Simulation summary

Task: estimate the r2SCAN+rVV10 result for the reaction Al* + F* + H2O(g) → Al(OH)* + HF(g) at a top Al atom (originally bonded to 6 F) on six-coordinate site of α-AlF3(01-12) (1.92 nm² cell) (remark: not checked against measurements).
Answer: ΔE of ligand uptake 0.09 eV

Task: estimate the rev-vdW-DF2//r2SCAN+rVV10 result for the reaction Cu(py)* + pyridine(g) → Cu(py)2* (py = pyridine) at a top Cu atom (originally bonded to 3 Cl) on CuCl(110) slab (1.60 nm² cell) (remark: not checked against measurements; the whole slab distorted, so it may not be the real surface).
Answer: ΔE of ligand uptake -0.87 eV

Task: estimate the RPBE//r2SCAN+rVV10 result for the reaction Ga(CF3COO)* + F* + CF3COOH(g) → Ga(CF3COO)2* + HF(g) at a top Ga atom (originally bonded to 5 F) on five-coordinate site of GaF3(01-12) (2.01 nm² cell) (remark: not checked against measurements; a state may be metastable).
Answer: ΔE of ligand uptake 1.02 eV

Q: What does rev-vdW-DF2//r2SCAN+rVV10 give for the reaction Ga* + Cl* + iPrOH(g) → Ga(OiPr)* + HCl(g) at a top Ga atom (originally bonded to 3 N and 2 Cl) on GaN(0001) with three Cl for every four top Ga atoms (1.05 nm² cell) (remark: not checked against measurements; the polar slab has an unscreened field)?
A: The ΔE of ligand uptake is 0.40 eV.

Task: estimate the ωB97M-V//r2SCAN+rVV10 result for the reaction Hf(hfac)3* + F* + Hhfac(g) → Hf(hfac)4* + HF(g) at a top Hf atom (originally bonded to 6 F; already out on the surface, 6.3 Å from its lattice site) on fluorinated (-111) facet of m-HfO2 carrying 18.3 F per square nanometre (in a rebuilt form of the surface, 1.31 nm² cell) (remark: not checked against measurements; crowded by its periodic images; the surface has many rebuilt forms, and lower ones may exist; the surface is metastable, as it has a lower form).
Answer: ΔE of ligand uptake 0.18 eV

Task: estimate the HSE06-D3(BJ)//r2SCAN+rVV10 result for the reaction In* + THF(g) → In(THF)* at a top In atom (originally bonded to 3 O and 3 F) on F-terminated bixbyite In2O3(111) (3.4 F nm⁻²) (1.78 nm² cell) (remark: not checked against measurements; a state may be metastable).
Answer: ΔE of ligand uptake -0.58 eV

Task: estimate the RPBE//r2SCAN+rVV10 result for the reaction Cd* + F* + HI(g) → CdI* + HF(g) at a top Cd atom (originally bonded to 7 F) on CdF2(111) slab (1.50 nm² cell) (remark: not checked against measurements).
Answer: ΔE of ligand uptake -0.85 eV

Q: What does r2SCAN+rVV10 give for the reaction Cu* + Cl* + CH3COOH(g) → Cu(CH3COO)* + HCl(g) at a top Cu atom (originally bonded to 4 Cl) on CuCl2(001) (1.67 nm² cell) (remark: not checked against measurements; a lower magnetic state may exist)?
A: The ΔE of ligand uptake is 0.50 eV.

Q: What does r2SCAN+rVV10 give for the reaction Fe(HCOO)* + HCOOH(g) → Fe(HCOO)2* + H* (on O) at a top Fe atom (originally bonded to 5 O) on clean α-Fe2O3(01-12) surface (1.35 nm² cell) (remark: not checked against measurements; a state may be metastable)?
A: The ΔE of ligand uptake is -1.61 eV.

Q: What does RPBE//r2SCAN+rVV10 give for the reaction MgCl2* + THF(g) → MgCl2(THF)* at a top Mg atom (originally bonded to 5 O) on clean MgO(100) surface (1.41 nm² cell) (remark: not checked against measurements; a state may be metastable)?
A: The ΔE of ligand uptake is -0.08 eV.

Task: estimate the ωB97M-V//r2SCAN+rVV10 result for the reaction Mg(OCH3)* + F* + CH3OH(g) → Mg(OCH3)2* + HF(g) at a top Mg atom (originally bonded to 5 F) on MgF2(110) slab (1.58 nm² cell) (remark: not checked against measurements; a state may be metastable).
Answer: ΔE of ligand uptake 0.66 eV

Task: estimate the r2SCAN+rVV10 result for the reaction CoCl* + F* + HCl(g) → CoCl2* + HF(g) at a top Co atom (originally bonded to 5 F) on CoF2(110) (1.25 nm² cell) (remark: not checked against measurements; a structure isn't fully relaxed).
Answer: ΔE of ligand uptake -0.31 eV

Q: What does ωB97M-V//r2SCAN+rVV10 give for the reaction Zr* + F* + H2(g) → ZrH* + HF(g) at the added Zr atom (originally bonded to 6 F) on β-ZrF4(100) with one added ZrF4 unit (1.54 nm² cell) (remark: not checked against measurements)?
A: The ΔE of ligand uptake is 2.26 eV.

Task: estimate the RPBE//r2SCAN+rVV10 result for the reaction YCl* + F* + SiCl4(g) → YCl2* + SiFCl3(g) at the added Y atom (originally bonded to 6 F) on YF3(010) with one added YF3 unit (1.66 nm² cell) (remark: not checked against measurements).
Answer: ΔE of ligand uptake 0.06 eV

Q: What does rev-vdW-DF2//r2SCAN+rVV10 give for the reaction Mg(acnac)* + Cl* + Hacnac(g) → Mg(acnac)2* + HCl(g) (acnac = 4-iminopent-2-en-2-olate) at a top Mg atom (originally bonded to 5 Cl) on MgCl2(10-14) slab (1.56 nm² cell) (remark: not checked against measurements)?
A: The ΔE of ligand uptake is 0.21 eV.

Task: estimate the ωB97M-V//r2SCAN+rVV10 result for the reaction Ca* + pyridine(g) → Ca(py)* (py = pyridine) at a top Ca atom (originally bonded to 7 F) on CaF2(111) slab (1.52 nm² cell) (remark: not checked against measurements).
Answer: ΔE of ligand uptake -0.68 eV